First-principles data

1. interstitial H near the interface of nitrided SiO2 on 4H-SiC(11-20), depth of 2.1 Å in amorphous SiO2 from interface 1, 1 N neighbor(s) in charge state +1, 1 Si neighbor(s) in charge state -1: HISS (remark: one site in one model; one charge is only metastable; its rebonding leaves an atom further out short of a bond; its depth differs with its charge; the same calculation in HSE06 missed its lab check) thermodynamic transition level ε(+1/0) relative to the 4H-SiC valence band maximum 3.89 eV